Calculated properties

According to optB88-vdW//rev-vdW-DF2, W(s) formation from W(CO)₆(g) and 6 N₂O(g) with 6 CO₂(g) and 6 N₂(g) as by-products (remark: this method missed its lab check, putting depositions too far uphill) has a ΔE_rxn (electronic) of -16.08 eV, a reaction free energy ΔG(T = 200 °C, p_i = 1 bar for each gas) of -19.34 eV, a reaction free energy ΔG(T = 300 °C, p_i = 1 bar for each gas) of -19.97 eV and a reaction free energy ΔG(T = 400 °C, p_i = 1 bar for each gas) of -20.61 eV.
At the r2SCAN+rVV10//rev-vdW-DF2 level, the reaction Ti(CH3)2Cp2(g) + 16 H2(g) → Ti(s) + 12 CH4(g) (remark: this method missed its lab check, putting depositions too far uphill) shows a ΔE_rxn (electronic) of -12.74 eV, a reaction free energy ΔG(T = 200 °C, p_i = 1 bar for each gas) of -8.15 eV, a reaction free energy ΔG(T = 300 °C, p_i = 1 bar for each gas) of -7.69 eV and a reaction free energy ΔG(T = 400 °C, p_i = 1 bar for each gas) of -7.17 eV.
At the r2SCAN+rVV10//rev-vdW-DF2 level, the reaction Ru(Me-amd)2(CO)2(g) + 1/3 O3(g) → Ru(s) + 2 CH3NC(CH3)NCH2(g) + 2 CO(g) + H2O(g) (Me-amd: N,N'-dimethylacetamidinate) (remark: this method missed its lab check, putting depositions too far uphill) shows a ΔE_rxn (electronic) of 1.97 eV, a reaction free energy ΔG(T = 200 °C, p_i = 1 bar for each gas) of -0.98 eV, a reaction free energy ΔG(T = 300 °C, p_i = 1 bar for each gas) of -1.53 eV and a reaction free energy ΔG(T = 400 °C, p_i = 1 bar for each gas) of -2.08 eV.
According to optB88-vdW//rev-vdW-DF2, the reaction 5 Sc(N(CH3)2)3(g) + 9/2 SiCl4(g) → Sc5Si3(s) + 11 CH3NCH2(g) + 3/2 SiCl2(g) + 4 HCN(g) + 4 CH4(g) + 15 HCl(g) (remark: this method missed its lab check, putting depositions too far uphill) has a ΔE_rxn (electronic) of 30.77 eV, a reaction free energy ΔG(T = 200 °C, p_i = 1 bar for each gas) of 9.96 eV, a reaction free energy ΔG(T = 300 °C, p_i = 1 bar for each gas) of 6.19 eV and a reaction free energy ΔG(T = 400 °C, p_i = 1 bar for each gas) of 2.43 eV.
According to rev-vdW-DF2, the reaction 13 Al(CH3CH(CH2)CH3)3(g) + 9 Cu(P(CH3)3)Cp(g) → Cu9Al4(s) + 9 Al(CH3CH(CH2)CH3)2Cp(g) + 21 CH3C(CH2)CH3(g) + 9 P(CH3)3(g) + 21/2 H2(g) (remark: this method missed its lab check, putting depositions too far uphill) has a ΔE_rxn (electronic) of 5.80 eV, a reaction free energy ΔG(T = 200 °C, p_i = 1 bar for each gas) of -16.22 eV, a reaction free energy ΔG(T = 300 °C, p_i = 1 bar for each gas) of -20.11 eV and a reaction free energy ΔG(T = 400 °C, p_i = 1 bar for each gas) of -24.01 eV.
According to RPBE//rev-vdW-DF2, the reaction Co(Me-amd)2(g) + 8/3 O3(g) → Co(s) + 4 CO2(g) + 4 HCN(g) + 7 H2(g) (Me-amd: N,N'-dimethylacetamidinate) (remark: this method missed its lab check, putting depositions too far uphill) has a ΔE_rxn (electronic) of -14.20 eV, a reaction free energy ΔG(T = 200 °C, p_i = 1 bar for each gas) of -22.81 eV, a reaction free energy ΔG(T = 300 °C, p_i = 1 bar for each gas) of -24.28 eV and a reaction free energy ΔG(T = 400 °C, p_i = 1 bar for each gas) of -25.76 eV.
According to r2SCAN+rVV10//rev-vdW-DF2, the reaction Pt(CH2CHCH2)2(g) + 1/2 O2(g) → Pt(s) + 2 CH2CCH2(g) + H2O(g) (remark: this method missed its lab check, putting depositions too far uphill) has a ΔE_rxn (electronic) of -0.45 eV, a reaction free energy ΔG(T = 200 °C, p_i = 1 bar for each gas) of -1.83 eV, a reaction free energy ΔG(T = 300 °C, p_i = 1 bar for each gas) of -2.09 eV and a reaction free energy ΔG(T = 400 °C, p_i = 1 bar for each gas) of -2.35 eV.
According to RPBE//rev-vdW-DF2, the reaction Mo(C6H6)2(g) + 6 NH3(g) → Mo(s) + 6 HCN(g) + 6 CH4(g) (remark: this method missed its lab check, putting depositions too far uphill) has a ΔE_rxn (electronic) of 3.38 eV, a reaction free energy ΔG(T = 200 °C, p_i = 1 bar for each gas) of -1.32 eV, a reaction free energy ΔG(T = 300 °C, p_i = 1 bar for each gas) of -2.16 eV and a reaction free energy ΔG(T = 400 °C, p_i = 1 bar for each gas) of -2.98 eV.
At the rev-vdW-DF2 level, the reaction Ni(PF3)4(g) + SiH3Cl(g) → NiSi(s) + 4 PF3(g) + H2(g) + HCl(g) (remark: this method missed its lab check, putting depositions too far uphill) shows a ΔE_rxn (electronic) of 1.45 eV, a reaction free energy ΔG(T = 200 °C, p_i = 1 bar for each gas) of -1.64 eV, a reaction free energy ΔG(T = 300 °C, p_i = 1 bar for each gas) of -2.21 eV and a reaction free energy ΔG(T = 400 °C, p_i = 1 bar for each gas) of -2.79 eV.
At the RPBE//rev-vdW-DF2 level, the reaction TiCpCl3(g) + 7/4 N2H4(g) → TiN(s) + CpH(g) + 3/4 N2(g) + 3 HCl(g) + NH3(g) (remark: this method missed its lab check, putting depositions too far uphill) shows a ΔE_rxn (electronic) of -0.14 eV, a reaction free energy ΔG(T = 200 °C, p_i = 1 bar for each gas) of -2.52 eV, a reaction free energy ΔG(T = 300 °C, p_i = 1 bar for each gas) of -2.91 eV and a reaction free energy ΔG(T = 400 °C, p_i = 1 bar for each gas) of -3.30 eV.
According to rev-vdW-DF2, the gas–solid reaction 5 Ti[N(CH₃)₂]4(g) + 3 SiCl₄(g) ⟶ Ti₅Si₃(s) + 20 CH₃NCH₂(g) + 4 H₂(g) + 12 HCl(g) (remark: this method missed its lab check, putting depositions too far uphill) has a ΔE_rxn (electronic) of 35.76 eV, a reaction free energy ΔG(T = 200 °C, p_i = 1 bar for each gas) of 13.10 eV, a reaction free energy ΔG(T = 300 °C, p_i = 1 bar for each gas) of 9.08 eV and a reaction free energy ΔG(T = 400 °C, p_i = 1 bar for each gas) of 5.03 eV.
At the optB88-vdW//rev-vdW-DF2 level, the reaction Cu(P(CH3)3)(acac)(g) + 7/2 O3(g) → Cu(s) + CH3C(O)CHCO(g) + P(CH3)3(g) + CO2(g) + 7/2 O2(g) + 3/2 H2O(g) (acac: acetylacetonate) (remark: this method missed its lab check, putting depositions too far uphill) shows a ΔE_rxn (electronic) of -10.56 eV, a reaction free energy ΔG(T = 200 °C, p_i = 1 bar for each gas) of -13.14 eV, a reaction free energy ΔG(T = 300 °C, p_i = 1 bar for each gas) of -13.66 eV and a reaction free energy ΔG(T = 400 °C, p_i = 1 bar for each gas) of -14.17 eV.
According to rev-vdW-DF2, the reaction 3 MoO2Br2(g) + (CH3)3CNH2(g) → MoN(s) + 2 MoOBr3(g) + 4 CO(g) + 11/2 H2(g) (remark: this method missed its lab check, putting depositions too far uphill) has a ΔE_rxn (electronic) of 8.63 eV, a reaction free energy ΔG(T = 200 °C, p_i = 1 bar for each gas) of 2.33 eV, a reaction free energy ΔG(T = 300 °C, p_i = 1 bar for each gas) of 1.29 eV and a reaction free energy ΔG(T = 400 °C, p_i = 1 bar for each gas) of 0.24 eV.
According to optB88-vdW//rev-vdW-DF2, the reaction 1/14 Mo5Si3(s) + SiH2I2(g) → 5/14 MoSi2(s) + 1/2 SiI4(g) + H2(g) (remark: not checked against measurements) has a ΔE_rxn (electronic) of -0.28 eV, a reaction free energy ΔG(T = 200 °C, p_i = 1 bar for each gas) of -0.44 eV, a reaction free energy ΔG(T = 300 °C, p_i = 1 bar for each gas) of -0.47 eV and a reaction free energy ΔG(T = 400 °C, p_i = 1 bar for each gas) of -0.50 eV.